monoclinic Pd5Au2 (C2/c) / r2SCAN meta-GGA / N(EF) including spin-orbit coupling: 1.21 per eV per atom
cubic HfTiMnRu (F-43m) / r2SCAN + spin-orbit coupling / μ_orb of Hf (spins ∥ a): -0.018 Bohr magnetons / μ_orb of Ti (spins ∥ a): -0.020 Bohr magnetons / μ_orb of Mn (spins ∥ a): 0.011 Bohr magnetons / μ_orb of Ru (spins ∥ a): 0.014 Bohr magnetons
CaIrZn3 (Cmcm) / r2SCAN meta-GGA / DOS at the Fermi level: 0.51 per eV per atom
Bi7O5F11 (C2) / r2SCAN meta-GGA / Pugh's ratio B/G: 2.09 / speed of sound (longitudinal): 3.54 km/s / speed of sound (transverse waves): 1.91 km/s / average sound velocity: 2.14 km/s / Debye temperature TD: 259 K / theoretical minimum κL: 0.68 W/(m K)
rhombohedral Sc2CoNi3 (R-3m) / r2SCAN meta-GGA / V/N: 13.5 Å3/atom
hexagonal V4GaGeN2 (P-6m2) / r2SCAN meta-GGA / real part of the dielectric constant at a wavelength of 633 nm: -0.50 / ε2 at 633 nm: 15
monoclinic NaAl(SeO4)2 (C2/m) / r2SCAN shifted to the HSE06 gap / E_onset (direct absorption, α = 1/μm): 5.94 eV / theoretical offset of the absorption onset above the band gap: 0.60 eV / E_onset (direct absorption, α = 10/μm): 6.70 eV / coefficient of direct absorption for 589 nm light: 0.00 per μm / photovoltaic efficiency limit of a 0.5 μm film from direct optical transitions: 0.0 %
AgNiO(AsO4) (P-1) / r2SCAN+U shifted to the HSE06 gap / refractive index n (λ → ∞): 2.69 / high-frequency dielectric constant: 7.22 / real refractive index (589 nm): 3.09 / long-wavelength birefringence: 1.208 / Δn(589 nm): 1.818 / E_onset (direct absorption, α = 1/μm): 1.94 eV
rhombohedral MgPt3Ga3 (R-3) / r2SCAN meta-GGA / Ga quadrupolar coupling constant CQ (absolute value): 32.4 MHz / highest nuclear quadrupole resonance frequency of gallium: 17.0 MHz
trigonal TlBiVBr6 (P-31c) / r2SCAN+U+rVV10 / V/N: 34.1 Å3/atom
monoclinic C12H8MoN2O4Zn (P2_1/m) / r2SCAN + spin-orbit coupling / valence-band spin splitting: 0.00 meV / valence-band spin-splitting coefficient α: 0.00 eV Å / conduction-band spin splitting Δc: 0.00 meV / spin-splitting parameter α of the conduction band: 0.00 eV Å
orthorhombic Y6Ni2In (Immm) / r2SCAN meta-GGA / partial DOS of Y 4d states at EF per eV and Y atom: 0.87 / partial DOS of Ni 3d states at EF per eV and Ni atom: 0.34 / partial DOS of In 5s states at EF per eV and In atom: 0.028 / partial DOS of In 5p states at EF per eV and In atom: 0.27